First-principles data

Calculations on the aluminum-vacancy pair (Al_Hf–V_O) in monoclinic hafnia (3-fold Hf-coordinated O site, mean distance 2.08 Å, total magnetic moment 0 μB for q = +1 and 1 μB for q = 0) with HISS (remark: such barriers missed their lab check, and real ones can be far lower) yield a classical capture barrier from the configuration-coordinate curves (electron capture at charge +1) of 0.05 eV and a Marcus capture barrier (electron capture at charge +1) of 0.04 eV.
Calculations on a rhodium-for-titanium substitution (Rh_Ti) in rutile (titania) (total magnetic moment 1 μB for q = 0 and 0 μB for q = -1) with HISS (remark: depends on the cell's size; such barriers missed their lab check, and real ones can be far lower) yield a classical capture barrier from the configuration-coordinate curves (electron capture at charge 0) of 1.11 eV and a Marcus capture barrier (electron capture at charge 0) of 1.09 eV.
Calculations on a lithium-for-aluminum substitution (Li_Al) in corundum (aluminum oxide) (total magnetic moment 1 μB for q = +1 and 0 μB for q = 0) with HSE (remark: from an extrapolated curve; such barriers missed their lab check, and real ones can be far lower) yield a classical capture barrier from the configuration-coordinate curves (hole capture at charge 0) of 0.04 eV and a Marcus capture barrier (hole capture at charge 0) of 0.06 eV.
With DD-r²SCAN, we obtain for the carbon-hydrogen pair (C_O–H_i) in HZO (space group Pc) (O position, neighbour shell 2 Hf + 2 Zr averaging 2.19 Å, spin moment 1 μB at q = -2, 0 μB at q = -3, metastable at q = -2) (remark: one charge is never the lowest (negative U); such barriers missed their lab check, and real ones can be far lower) a classical capture barrier from the configuration-coordinate curves (electron capture at charge -2) of 0.94 eV and a Marcus capture barrier (electron capture at charge -2) of 0.94 eV.
With r²SCAN, we obtain for a gold-for-zirconium substitution (Au_Zr) in baddeleyite (zirconium dioxide) (total magnetic moment 1 μB for q = -2 and 0 μB for q = -3, metastable configuration at q = -3) (remark: the host also self-traps holes; such barriers missed their lab check, and real ones can be far lower) a classical capture barrier from the configuration-coordinate curves (hole capture at charge -3) of 0.78 eV and a Marcus capture barrier (hole capture at charge -3) of 0.59 eV.
Calculations on Ag on Si's site in 3C-SiC (space group F-43m) (net spin 2 μB at charge -1 and 1 μB at charge -2) with HSE (remark: the spin is unsure; such barriers missed their lab check, and real ones can be far lower) yield a classical capture barrier from the configuration-coordinate curves (electron capture at charge -1) of 0.01 eV and a Marcus capture barrier (electron capture at charge -1) of 0.01 eV.
With HISS, we obtain for a carbon-for-oxygen substitution (C_O) in B4 zinc(II) oxide (total magnetic moment 2 μB for q = 0 and 1 μB for q = -1) (remark: the carrier changes its orbital on the way; from an extrapolated curve; such barriers missed their lab check, and real ones can be far lower) a classical capture barrier from the configuration-coordinate curves (hole capture at charge -1) of 1.26 eV.
Calculations on a cobalt-for-lanthanum substitution (Co_La) in hexagonal lanthana (total magnetic moment 4 μB for q = 0 and 3 μB for q = -1) with r²SCAN (remark: such barriers missed their lab check, and real ones can be far lower) yield a classical capture barrier from the configuration-coordinate curves (electron capture at charge 0) of 0.53 eV and a Marcus capture barrier (electron capture at charge 0) of 0.44 eV.
With r²SCAN, we obtain for a gallium vacancy (V_Ga) in monoclinic gallium(III) oxide (Ga site with O coordination number 4 and average bond distance 1.84 Å, supercell moment 1 μB for charge 0, 2 μB for charge -1, metastable atomic arrangement for charge 0) (remark: one charge is never the lowest (negative U); may be a broken-symmetry spin state; the carrier's state changes on the way, so the curve is extrapolated; from an extrapolated curve; such barriers missed their lab check, and real ones can be far lower) a classical capture barrier from the configuration-coordinate curves (electron capture at charge 0) of 0.80 eV.